First-principles data

Compound	System	Method	Remark	Result
baddeleyite (zirconium(IV) oxide)	Zr-site Sc neighboring Zr-site Nb, charge -1, spin 1/2, about C1 symmetry, nucleus: O with 1 Nb at 1.96 Å, 1 Sc at 2.11 Å and 1 Zr at 2.12 Å, 1.96 Å from the atom with the most spin	r²SCAN on HSE06 geometries	in a test radical the isotropic part was over 25% off the all-electron value	isotropic ¹⁷O hyperfine constant A_iso 0.79 MHz; uniaxial hyperfine constant b of the oxygen-17 nucleus (A∥ = a + 2b) -4.23 MHz
hydroxylated anatase TiO2(001) with 4.7 terminal OH/nm²	reaction O-H* + O-Ti(C5H5)(NMe2)2* → (O)2Ti(C5H5)(NMe2)* + HNMe2 (later ligand exchange; following O-H* + TiCp(NMe2)3 → O-Ti(C5H5)(NMe2)2* + HNMe2; the grafted Ti is bonded to one O of the surface), 1.28 nm² surface cell	RPBE//r²SCAN+rVV10	not checked against measurements	ΔE to the non-interacting products (reaction energy) -0.64 eV; reaction energy to the separated products at the best site found -0.86 eV; reaction energy to the adsorbed products, before desorption 0.32 eV; desorption energy of the gas-phase product -0.96 eV
MoOCl3 adsorbed on the Mo(110) surface precovered with 10.7 × 10^14 Si atoms/cm²	surface cell area 1.12 nm²	r²SCAN+rVV10//rev-vdW-DF2	the same calculation in rev-vdW-DF2 missed its lab check on clean surfaces; the surface itself rearranges; an adsorbed state may be short-lived; it may split as it lands	adsorption energy relative to that on the clean surface (positive = destabilized) 3.01 eV
palladium grain-boundary diffusion along the CSL Σ5 (210)[001] symmetric tilt boundary in face-centred cubic iridium	-	RPBE	the same calculation in r2SCAN missed its lab check	E(substitutional Pd) − E(most stable Pd state there) 0.00 eV; relative energy of the substitutional Pd–vacancy pair on Ir sites, referenced to the most stable Pd state there 1.22 eV; energy of the Pd interstitial/interstitialcy relative to the lowest-energy Pd configuration there 1.64 eV